First-principles data

HfN (space group Fm3̄m), vacancy-mediated palladium diffusion, substitutional on the Hf site, paired with V_Hf by optB86b-vdW on r2SCAN geometries (remark: not checked against measurements) -> solute–vacancy binding energy (positive = attractive) 0.10 eV
RhAl (space group Pm3̄m), vacancy-mediated copper diffusion, substitutional on the Al site, paired with V_Al by optB86b-vdW on r2SCAN geometries (remark: not checked against measurements) -> solute–vacancy binding energy (positive = attractive) -0.14 eV
NbB₂ (space group P6/mmm), vacancy-mediated silver diffusion, substitutional on the Nb site, paired with V_Nb by optB86b-vdW on r2SCAN geometries (remark: not checked against measurements) -> solute–vacancy binding energy (positive = attractive) 0.04 eV